| crystal | symmetry | experimental value | theory | result |
|---|---|---|---|---|
| Cs<sub>2</sub>NaSbBr<sub>6</sub> | Fm-3m | - | DFT (PBEsol) | elastic constant C44 5.97 GPa; Poisson's ratio (Hill average) 0.287; longitudinal speed of sound in a polycrystal 2.641 km/s; transverse speed of sound in a polycrystal 1.445 km/s; elastic Debye temperature 145.6 K |
| MgPdNiIn | F-43m | - | DFT (r2SCAN) | elastic constant C44 72.65 GPa; Poisson's ratio (Hill average) 0.372 |
| Co<sub>2</sub>WSi<sub>3</sub> | P-4m2 | - | DFT (PBEsol) | elastic constant C44 97.10 GPa; Poisson's ratio (Hill average) 0.286; longitudinal speed of sound in a polycrystal 6.702 km/s; transverse speed of sound in a polycrystal 3.671 km/s; elastic Debye temperature 513.9 K |
| platinum | - | C44 76.5 GPa (single crystal, 300 K), Poisson's ratio 0.38 (293 K), longitudinal speed of sound 4.15 km/s, transverse speed of sound 1.7 km/s, Debye temperature 229 K | DFT (PBEsol) | elastic constant C44 78.45 GPa; Poisson's ratio (Hill average) 0.393; longitudinal speed of sound in a polycrystal 4.156 km/s; transverse speed of sound in a polycrystal 1.742 km/s; elastic Debye temperature 237.6 K |
| Hf<sub>2</sub>RhNi<sub>3</sub>Al<sub>2</sub> | P3m1 | - | MACE-MPA-0 (machine-learned potential) | elastic constant C44 54.57 GPa; Poisson's ratio (Hill average) 0.328; longitudinal speed of sound in a polycrystal 5.070 km/s; transverse speed of sound in a polycrystal 2.565 km/s; elastic Debye temperature 347.1 K |
| Gd3Co2Zn | P4/mmm | - | PET-OMat-S (machine-learned potential) | elastic constant C44 27.56 GPa; Poisson's ratio (Hill average) 0.281; longitudinal speed of sound in a polycrystal 3.357 km/s; transverse speed of sound in a polycrystal 1.851 km/s; elastic Debye temperature 222.9 K |
| Y<sub>2</sub>InGaC<sub>2</sub>O<sub>2</sub> | P3m1 | - | SevenNet-0+D3(BJ) (machine-learned potential) | elastic constant C44 29.10 GPa; Poisson's ratio (Hill average) 0.363; longitudinal speed of sound in a polycrystal 5.988 km/s; transverse speed of sound in a polycrystal 2.777 km/s; elastic Debye temperature 380.0 K |
| HgCd3STe3 | R3m | - | MACE-MPA-0 (machine-learned potential) | elastic constant C44 10.53 GPa; Poisson's ratio (Hill average) 0.339; longitudinal speed of sound in a polycrystal 3.022 km/s; transverse speed of sound in a polycrystal 1.491 km/s; elastic Debye temperature 153.6 K |